Simulation summary

Crystal & Space group & System & Method & Result \\
\hline
PdSe & P42/mbc & interstitial O & the study of a defect (r2SCAN, against HSE06's band edges) & defect's formation energy in mid-gap, under the growth that favours it 1.16 eV; interstitial's formation energy in mid-gap, from its element 0.06 eV \\
Mg$_5$Sr & P6/mmm & (30-31) surface plane & r2SCAN & work function 3.30 eV \\
thorium nitride chloride & P4/nmm & (001) surface plane & the study of adsorption in HSE06+D4 (starting from r2SCAN+rVV10's structures) & adsorption energy of H by HSE06+D4 2.15 eV \\
CoSb2-type iridium pernitride & - & - & r2SCAN & density 13.31 g/cm³; energy above competing phases 323 meV/atom; cohesive energy 5.26 eV/atom \\
Cs$_{16}$SeF$_{15}$ & Fm-3m & - & r2SCAN & density 5.07 g/cm³; cohesive energy 3.43 eV/atom \\
Nb2PdAl3 & P63/mmc & (0001) surface, slab: large & RPBE & adsorption energy of S by RPBE -2.75 eV \\
Zr2Ta3Ge4 & P21/c & (10-2) surface & r2SCAN & surface energy 1.94 J/m2 \\
Rh$_3$La$_4$ & I-43d & (211) surface plane & r2SCAN & surface energy 0.90 J/m2 \\
PtBiAgS$_2$ & Cmc2$_1$ & (131) surface plane & r2SCAN & surface energy 0.47 J/m2 \\
SbSe2 & C2/m & - & HSE06 & calculated least direct gap 1.29 eV; calculated band gap with spin-orbit coupling 1.14 eV \\
La12Ga20O47S & P1 & (11-1) surface & r2SCAN & surface energy 1.15 J/m2 \\
Cs4Cu3F10 & C2/m & - & r2SCAN+U+rVV10 & formation energy -2.48 eV/atom \\
Zr$_2$ScN$_3$ & Immm & - & r2SCAN & surface energy of the lowest termination of the easiest face 1.57 J/m²; work function of the lowest termination of the easiest face 2.01 eV \\
ReSr$_2$LiN$_4$ & P2$_1$/m & - & r2SCAN+rVV10 & density 6.00 g/cm³; energy above competing phases -163 meV/atom; cohesive energy 5.15 eV/atom \\
InY$_2$Se & P6$_3$/mmc & (10-10) surface plane & RPBE & adsorption energy of N by RPBE -1.02 eV \\
ordered ZnTe$_{0.5}$Se$_{0.5}$ & R3m & bands: hse06, direction: fastest, kelvin: 300, field: 100, length: 50 & ensemble Monte Carlo (on r2SCAN's valleys corrected by HSE06) & mean velocity of electrons over their first 50 nm at 100 kV/cm 3.27 10⁷ cm/s; electron mobility along the field by Monte Carlo 960 cm²/(V s) \\